First-principles data

Calculations on La2PdGe3 [Fmmm] with r²SCAN yield a nearest neighbours (Pd–Ge) of 2.46 Å and a nearest neighbours (La–Ge) of 3.30 Å.
Calculations on Na2AgNpO6 [#12] with r²SCAN (remark: Its Ag is formally divalent, but has no moment here. Opposed spins weren't tried, and may lie lower and have a far wider gap, so this state and its values may be false) yield a nearest neighbours (Np–O) of 1.84 Å, a nearest neighbours (Ag–O) of 1.99 Å and a nearest neighbours (Na–O) of 2.29 Å.
Calculations on BaSr3Ni [#221] with r²SCAN yield a nearest neighbours (Sr–Ni) of 3.05 Å and a nearest neighbours (Ba–Sr) of 4.31 Å.
Calculations on EuIn2 [#194] with r²SCAN yield a nearest neighbours (In–In) of 2.97 Å and a nearest neighbours (Eu–In) of 3.30 Å.
Calculations on RbLuZnS3 [#63] with r²SCAN+rVV10 yield a nearest neighbours (Zn–S) of 2.29 Å, a nearest neighbours (Lu–S) of 2.69 Å and a nearest neighbours (Rb–S) of 3.32 Å.
Calculations on CuZr6N4 [#63] with r²SCAN yield a nearest neighbours (Zr–N) of 2.22 Å and a nearest neighbours (Cu–Zr) of 2.64 Å.
With r²SCAN, we obtain for KZr2(PO4)3 [R-3c] a nearest neighbours (P–O) of 1.53 Å, a nearest neighbours (Zr–O) of 2.07 Å and a nearest neighbours (K–O) of 2.82 Å.
Calculations on TiCrB4 [#191] with r²SCAN yield a nearest neighbours (B–B) of 1.74 Å, a nearest neighbours (Cr–B) of 2.30 Å and a nearest neighbours (Ti–B) of 2.37 Å.
With r²SCAN, we obtain for TiPtSi [#11] a nearest neighbours (Pt–Si) of 2.37 Å and a nearest neighbours (Ti–Si) of 2.59 Å.
Calculations on Ti2Ir6B [Fm-3m] with r²SCAN yield a nearest neighbours (Ir–B) of 2.04 Å and a nearest neighbours (Ti–Ir) of 2.79 Å.
With r²SCAN, we obtain for ZrTi2Pd4As4 [Pm] a nearest neighbours (Pd–As) of 2.44 Å, a nearest neighbours (Ti–As) of 2.53 Å and a nearest neighbours (Zr–As) of 2.71 Å.
With r²SCAN+rVV10, we obtain for K2Li2TiSe4 [#121] a nearest neighbours (Ti–Se) of 2.37 Å, a nearest neighbours (Li–Se) of 2.64 Å and a nearest neighbours (K–Se) of 3.13 Å.
Calculations on MoCo2Ru [#123] with r²SCAN yield a nearest neighbours (Co–Ru) of 2.60 Å and a nearest neighbours (Mo–Co) of 2.60 Å.
Calculations on La2PtN2 [#139] with r²SCAN yield a nearest neighbours (Pt–N) of 2.10 Å and a nearest neighbours (La–N) of 2.37 Å.
Calculations on NiMnFeSe3 [#11] with r²SCAN+rVV10 yield a nearest neighbours (Ni–Se) of 2.36 Å, a nearest neighbours (Fe–Se) of 2.40 Å and a nearest neighbours (Mn–Se) of 2.50 Å.
Calculations on Sc2Au4ZnGa [R-3m] with r²SCAN yield a nearest neighbours (Au–Zn) of 2.79 Å, a nearest neighbours (Sc–Au) of 2.81 Å and a nearest neighbours (Au–Ga) of 2.85 Å.
With r²SCAN, we obtain for Co2Sn3 [R-3c] a nearest neighbours (Co–Sn) of 2.53 Å.
With r²SCAN+rVV10, we obtain for Y5AlTe4 [#87] a nearest neighbours (Y–Al) of 2.90 Å and a nearest neighbours (Y–Te) of 3.06 Å.
With r²SCAN, we obtain for PtCuAg [#107] a nearest neighbours (Pt–Cu) of 2.59 Å and a nearest neighbours (Cu–Ag) of 2.70 Å.
With r²SCAN+U, we obtain for K3Mo(PO4)2 [#164] a nearest neighbours (P–O) of 1.50 Å, a nearest neighbours (Mo–O) of 2.12 Å and a nearest neighbours (K–O) of 2.55 Å.
With r²SCAN, we obtain for Ca2Pt3CuSi4 [#115] a nearest neighbours (Pt–Si) of 2.42 Å, a nearest neighbours (Cu–Si) of 2.44 Å and a nearest neighbours (Ca–Si) of 3.17 Å.
Calculations on C6H6Cl2CuN4 [#4] with r²SCAN+rVV10 yield a nearest neighbours (N–H) of 1.02 Å, a nearest neighbours (C–H) of 1.08 Å, a nearest neighbours (C–N) of 1.33 Å, a nearest neighbours (Cu–N) of 2.00 Å, a nearest neighbours (Cu–Cl) of 2.26 Å and a nearest neighbours (H–Cl) of 2.27 Å.
With r²SCAN, we obtain for Ca6Tc3O14 [#143] a nearest neighbours (Tc–O) of 1.78 Å and a nearest neighbours (Ca–O) of 2.29 Å.
Calculations on Na2BaPuCl8 [P2/m] with r²SCAN+U yield a nearest neighbours (Pu–Cl) of 2.60 Å, a nearest neighbours (Na–Cl) of 2.73 Å and a nearest neighbours (Ba–Cl) of 2.95 Å.